B2GP-PLYP-D3(BJ)//ωB97X-D3(BJ) gives the F-loss channel forming SiHFBr⁻ in DEA to gaseous SiHF2Br (remark: not checked against measurements) a thermochemical threshold at 0 K of 4.59 eV. r²SCAN gives O interstitial in amorphous In-Ga-Zn-O (In:Ga:Zn = 1:3:2) (charge -2, as an oxide ion, with O bonded to Zn at 1.88 Å, Ga at 1.93 Å, In at 2.12 Å) (remark: a learned potential made the glass) a wavenumber of the highest harmonic normal mode of the defect in a frozen host of 612 cm⁻¹ and a QTAIM charge of that O atom of -1.29 e.